First-principles data

SrAg2Sn2 (I4/mmm) by LDA => ΔEf -0.41 eV/atom